Al2GaC (P6_3/mmc, no. 194)
functional: r2SCAN
ρ: 4.22 g/cm³
signed distance to the hull of all other phases (positive above): 80 meV atom⁻¹
cohesive energy per atom: 4.46 eV atom⁻¹
density of states at the Fermi level: 0.15 per eV per atom

HgCd2Se2S (Cmc21)
functional: r2SCAN+rVV10
calculated bandgap energy: 0.66 eV